When an O atom (bonded to 1 In, 1 Ga and 2 Zn at 1.92 to 2.26 Å) in amorphous InGaZnO4 (cooled at 270 K/ps) (defect-free, quenched sample 3) is calculated with LAK on r2SCAN geometries (remark: such values missed their lab check; a learned potential made the glass), the C_Q(¹⁷O) is -0.97 MHz.